w-AlN, C substituting for N (CN), charge 0, spin 1/2, about Cs symmetry, nucleus: Al with 3 N at 1.87 to 1.92 Å and 1 C at 1.95 Å, 1.95 Å from the atom with the most spin, mean of 2 alike by PBEsol on HSE06 geometries (remark: the isotropic part lacks core polarization) -> ²⁷Al isotropic hyperfine coupling constant -6.38 MHz, axial hyperfine coupling constant b of ²⁷Al with A∥ = a + 2b 4.80 MHz